DFT results

[LDA] tetragonal Mg3Pd4Al (I4/mmm): ΔE_f = -0.80 eV per atom
[r2SCAN+D3(BJ)] C18H14N2O2Se2 (P21/c): ΔE_f = -0.08 eV per atom